We ran r2SCAN+rVV10 on Tl2MnSnSe4 (I-42m) and found that its modulus of rigidity is 16 GPa and its Young modulus is 41 GPa. We ran r2SCAN on L12 YIn3 and found that its modulus of rigidity is 28 GPa and its Young modulus is 72 GPa. When MgZn2BeO4 (I-42m) is calculated with r2SCAN, the modulus of rigidity is 62 GPa and the Young modulus is 164 GPa. When Ga3PSe3 (Pmn21) is calculated with r2SCAN, the modulus of rigidity is 29 GPa and the Young modulus is 71 GPa. When Cu5Ge (R32) is calculated with r2SCAN, the modulus of rigidity is 44 GPa and the Young modulus is 121 GPa. When Zn4B6O12Se (I-43m) is calculated with r2SCAN, the modulus of rigidity is 89 GPa and the Young modulus is 231 GPa. We ran r2SCAN+U on Ba3Y2Cu2PtO10 (C2/m) and found that its modulus of rigidity is 56 GPa and its Young modulus is 144 GPa. We ran r2SCAN on Ti3CN2 (C2/m) and found that its modulus of rigidity is 206 GPa and its Young modulus is 497 GPa.